Calculated properties

Compound  Symmetry  Case  Theory  Remark  Result
diamond cubic Si  Fd-3m  Sb on Si's site next to interstitial Cl, charge 0, atom: Cl with 1 Si at 2.08 Å and 1 Sb at 2.69 Å, part of the defect  PBEsol ΔSCF on r2SCAN geometries  such values missed their lab check, which had only other elements; one k-point can split like atoms by about 0.3 eV  Cl 2p core-level binding energy shift relative to interstitial Cl in charge state +1 -1.35 eV
monoclinic ZrO2  P21/c  Cl on O's site next to N on O's site, charge 0, on the O site with 3 Zr at 2.05 to 2.16 Å and the O site with 4 Zr at 2.15 to 2.27 Å, atom: Cl with 5 Zr at 2.44 to 3.29 Å and 9 O at 2.63 to 3.04 Å, part of the defect  HSE06 ΔSCF on r2SCAN geometries  such values missed their lab check, which had only other elements  Cl 2p core-level binding energy shift relative to substitutional Cl on the O site in charge state +1 -0.17 eV